{"formula": "amorphous-phase InGaZnO4", "case": "In atom (neighbours O at 2.06, 2.12, 2.15, 2.20 and 2.31 Å; nearest metal In at 3.27 Å; 4.99 Å from the defect) at an O vacancy (charge +1; the missing O was bonded to 1 In and 3 Zn; nearest metals Zn at 1.9 Å, Zn at 2.0 Å, In at 2.2 Å, Zn at 2.4 Å and Ga at 3.4 Å)", "xc": "LAK on r2SCAN geometries", "remark": "not checked against measurements; a learned potential made the glass; it may ionize in a larger cell; the isotropic part lacks core polarization; this form is never the stable one in HSE06", "¹¹⁵In isotropic hyperfine coupling constant [MHz]": 207, "smallest-magnitude principal value of the ¹¹⁵In hyperfine tensor [MHz]": 204, "principal ¹¹⁵In hyperfine coupling constant of intermediate magnitude [MHz]": 205, "principal value of A(¹¹⁵In) with the largest magnitude [MHz]": 211}